Ba2 Cu1 O6 Te1 (space group C2/m) by optB88-vdW → a-axis length 10.392 Å, length of lattice vector b 5.739 Å, length of lattice vector c 10.232 Å, β 107.19 deg
rock-salt hafnium(IV) carbide (space group Fm-3m) by r2SCAN → a-axis length 4.641 Å [lab value: a = 4.619 Å (NaCl type, 293 K)]
Be2(BO3)(OH) (space group Pbca) by LDA (remark: of the electrons alone, at long wavelengths) → index of refraction (n) 1.65, Δn 0.0850 [lab value: refractive index = 1.59 (hambergite, at 589 nm, mean refractive index), size of the birefringence = 0.072 (hambergite, single crystal, at 589 nm)]
antiferroelectric orthorhombic lead hafnium oxide by optB86b-vdW → bulk modulus B 137 GPa [lab value: bulk modulus = 142 GPa (orthorhombic perovskite)]